Crystal & Space group & System & Method & Remark & Result \\
\hline
amorphous In-Ga-Zn-O (In:Ga:Zn = 3:1:2) & - & Zn atom (bonded to 5 O; to 4 O without the defect; 2.78 Å from the defect) at interstitial H (charge -1; as a hydroxyl; nearest metals Ga at 2.6 Å, In at 2.7 Å, In at 2.7 Å, Zn at 2.8 Å and Zn at 2.8 Å) & DFT-r2SCAN & not checked against measurements; a learned potential made the glass; metals trap two of the electrons, and in HSE06 such forms are almost never as stable as charge +1; includes a lasting rearrangement of the glass; without the cell's charged background, about 0.2 eV higher per unit of positive charge; with the core hole its sign may differ & Zn 1s binding energy shift in the initial-state approximation, relative to the Zn mean in the pristine film 0.07 eV; initial-state contribution to the Zn 1s binding energy shift, referenced to the same atom with no defect present -0.25 eV \\
bare θ-TaN(0001), ending in Ta & - & C atom (in CH3; bonded to 3 H, and to 3 Ta of the surface) of reacted SiMe3Cl (split into C2H6Si (on Ta), CH3 (on Ta) and Cl (on Ta)), coverage 1.12 per nm² & RPBE ΔSCF on r2SCAN+rVV10 geometries & not checked against measurements; the surface is metastable, as it has a lower form; other products may be lower & BE(C 1s) + Φ(adsorbate-free surface) − BE(C 1s, C bonded to 3 H and Si in SiMe3Cl gas) -0.78 eV \\
gaseous SnCl2(NMe2) & - & name: dichloro(dimethylamido)tin & binary-encounter-Bethe (BEB) theory on G0W0 levels//ωB97X-D3(BJ) & not checked against measurements & total EI cross section (10 eV) 0.247 Å²; total EI cross section (12 eV) 1.33 Å²; total EI cross section (15 eV) 4.08 Å²; total EI cross section (20 eV) 8.69 Å²; total EI cross section (30 eV) 14.8 Å²; total EI cross section (50 eV) 19.3 Å² \\
gaseous Ru(C2H4) & - & name: (ethylene)ruthenium & binary-encounter-Bethe (BEB) theory on Hartree-Fock orbitals with an ωB97M-V threshold & not checked against measurements & rate coefficient for ionization by electron impact (Maxwell–Boltzmann distribution, k_BT_e = 2 eV) 1.1e-15 m³/s; rate coefficient for ionization by electron impact (Maxwell–Boltzmann distribution, k_BT_e = 3 eV) 5.8e-15 m³/s \\
α-cristobalite SiO2(101) with 4.9 single silanols per nm² & - & band of the bend of OH bonded to Si (mixed with the Si-O stretch of OH bonded to Si; 2 modes per cell) at the reacting site after the step O-HfI3* + H2O → O-HfI2(OH)* + HI (earlier: HfI4 binds at O-H and loses I as HI), 1.6 nm² cell & r2SCAN+rVV10 & the product may have lower forms & participation of the named motion in the band 63 % \\
HfZrO4 & Pc & Cr on Hf's site, polar orthorhombic phase, Hf and Zr in alternate (001) planes, charge 0, spin 1, about C1 symmetry, nucleus: O with 1 Cr at 1.79 Å, 1 Hf at 2.32 Å and 1 Zr at 2.32 Å, 1.79 Å from the atom with the most spin & PBEsol on HSE06 geometries & - & ¹⁷O isotropic hyperfine coupling constant 2.89 MHz; electron–nuclear dipolar coupling constant T for ¹⁷O (A∥ = A_iso + 2T) -6.93 MHz; ¹⁷O quadrupole coupling constant 3.75 MHz; Voronoi spin population of the atom -0.015 electrons \\
amorphous ZrO2 between TiN(001) electrodes with 5.2 more O per nm² & - & Zr atom (bonded to 5 O at 2.08 to 2.18 Å, 1 F at 2.24 Å and 1 N at 2.73 Å; bonded to the added F; 2.7 Å into the amorphous ZrO2 from the electrode's outer plane) at F on O's site (1.9 Å into the amorphous ZrO2 from the electrode's outer plane) in a stack & LAK ΔSCF on r2SCAN geometries & atoms' shifts narrowly missed their lab check; one small model of the interface; a final state screened by an electron from the metal, up to 1 eV under the poorly screened one; the shift's zero is unsure by a few tenths of an eV & ΔEB(Zr 3d) relative to the mean EB 3 to 5.5 Å from the metal in amorphous ZrO2 without the defect 0.29 eV \\
beta-gallium oxide & C2/m, No. 12 & germanium–titanium complex (GeGa–TiGa), charge +1, spin 1/2, on the Ga site with 4 O at a mean 1.84 Å and the Ga site with 6 O at a mean 2.00 Å, about C1 symmetry, nucleus: Ga with 6 O at 1.93 to 2.04 Å, 3.11 Å from the atom with the most spin & PBEsol on HSE06 geometries & rough, as it's sensitive to the k-mesh; the isotropic part lacks core polarization & isotropic hyperfine parameter a(⁶⁹Ga) 232 MHz; axial hyperfine coupling constant b of ⁶⁹Ga (with A∥ = a + 2b) 0.91 MHz \\